Calculated properties

Compound	Symmetry	Case	Functional	Volume [Å³/atom]
CrF6	R-3	at 2 GPa	r2SCAN+rVV10	10.9
Ru3CuAl4	Cmmm	-	PET-OMat-S (machine-learned potential)	13.6